(10-11) cleavage of silicon(IV) oxide [#152] (α-quartz polymorph, O/O terminations, corrugated fracture surfaces overlapping by 0.76 Å along the plane normal) was studied in r2SCAN meta-GGA (remark: the electronic state may change as the cut opens; this cut was chosen for its relaxed work, and a flat one may break fewer bonds; the indices depend on the axes' setting, which may be turned 180° about c from the usual one), where its traction (at a rigid opening of 1.05 Å) equals 34.9 GPa, its traction (at a rigid opening of 1.4 Å) equals 24.4 GPa, its traction (at a rigid opening of 1.9 Å) equals 6.66 GPa, its traction (at a rigid opening of 2.6 Å) equals 1.78 GPa and its traction (at a rigid opening of 3.6 Å) equals 0.52 GPa.
Within r2SCAN meta-GGA, an In atom (bonded to 6 O at 2.08 to 2.37 Å) in a-InGaZnO4 cooled at a rate of 270 × 10¹² K/s (pristine, quenched model 5) (remark: such values missed their lab check, which had only other elements; a learned potential made the glass; the sign means little, as η is near 1) is found to have a quadrupole coupling C_Q of ¹¹⁵In of -127 MHz and a field-gradient asymmetry η of 0.96.